* Pd3Tl in I4/mmm, at the lattice parameters of NbPd3: GGA-PBEsol DOS near EF (about ±0.2 eV) 0.508 states/eV per atom, average Fermi velocity 6.002 10⁵ m/s
* InRh2Ti in Fm-3m, at the lattice parameters of TiCu2In: WC DOS near EF (about ±0.2 eV) 0.880 states/eV per atom, average Fermi velocity 2.528 10⁵ m/s
* B1 hafnium(III) nitride: GGA-PBE DOS near EF (about ±0.2 eV) 0.306 states/eV per atom, average Fermi velocity 10.91 10⁵ m/s
* TaN in P-62m: GGA-PBE DOS near EF (about ±0.2 eV) 0.094 states/eV per atom
* TaTiN2 in P-6m2, at the lattice parameters of HfTaN2: LDA (VWN) DOS near EF (about ±0.2 eV) 0.488 states/eV per atom, average Fermi velocity 3.500 10⁵ m/s
* AlAg2Sc in Fm-3m: GGA-PBEsol DOS near EF (about ±0.2 eV) 0.397 states/eV per atom, average Fermi velocity 5.892 10⁵ m/s, Hill shear modulus 32.33 GPa, modulus of elasticity (Hill average) 88.15 GPa, single-crystal elastic constant C11 124.2 GPa, single-crystal elastic constant C12 98.87 GPa
* TiVC2 in P4/mmm, on the lattice of TiNbC2: GGA-PBEsol DOS near EF (about ±0.2 eV) 0.496 states/eV per atom, average Fermi velocity 3.864 10⁵ m/s
* WAs in I4_1md: GGA-PBEsol DOS near EF (about ±0.2 eV) 0.634 states/eV per atom, average Fermi velocity 4.093 10⁵ m/s, Hill shear modulus 87.26 GPa, modulus of elasticity (Hill average) 231.5 GPa, single-crystal elastic constant C11 335.1 GPa, single-crystal elastic constant C12 196.4 GPa
* AlTiN2 in I-42d, at the lattice parameters of GaAlN2: GGA-PBEsol DOS near EF (about ±0.2 eV) 0.558 states/eV per atom
* AlCoRhHf in P4mm, at the lattice parameters of TiRhCoAl: r²SCAN DOS near EF (about ±0.2 eV) 0.507 states/eV per atom, average Fermi velocity 3.677 10⁵ m/s
* CaAuAs in F-43m: GGA-PBEsol DOS near EF (about ±0.2 eV) 0.058 states/eV per atom, Hill shear modulus 19.34 GPa, modulus of elasticity (Hill average) 53.11 GPa, single-crystal elastic constant C11 96.96 GPa, single-crystal elastic constant C12 56.33 GPa, single-crystal elastic constant C44 18.71 GPa
* NbW2CN2 in P3m1: r²SCAN DOS near EF (about ±0.2 eV) 0.322 states/eV per atom, direction-averaged ωp 4.300 eV, in-plane Drude plasma frequency 4.654 eV, c-axis unscreened plasma energy 3.486 eV, direction-averaged resistivity scaling figure of merit (ρ0λ) 12.84 10⁻¹⁶ Ω m², ab-plane ρ × λ 11.26 10⁻¹⁶ Ω m²
* rock-salt TiN in Fm-3m: GGA-PBE DOS near EF (about ±0.2 eV) 0.429 states/eV per atom, average Fermi velocity 6.954 10⁵ m/s, direction-averaged ωp 7.655 eV, direction-averaged resistivity scaling figure of merit (ρ0λ) 6.054 10⁻¹⁶ Ω m²; vs experimental value: plasma energy 7 eV
* B2 ZrRu: GGA-PBE DOS near EF (about ±0.2 eV) 0.307 states/eV per atom, average Fermi velocity 6.966 10⁵ m/s, direction-averaged ωp 4.970 eV, direction-averaged resistivity scaling figure of merit (ρ0λ) 15.64 10⁻¹⁶ Ω m²
* L12 YPt3 in Pm-3m: PW91 DOS near EF (about ±0.2 eV) 0.682 states/eV per atom, average Fermi velocity 4.106 10⁵ m/s
* ZrWN in P3m1: GGA-PBEsol DOS near EF (about ±0.2 eV) 0.312 states/eV per atom, average Fermi velocity 6.305 10⁵ m/s, Hill shear modulus 124.5 GPa, modulus of elasticity (Hill average) 319.8 GPa, single-crystal elastic constant C11 431.0 GPa, single-crystal elastic constant C12 109.0 GPa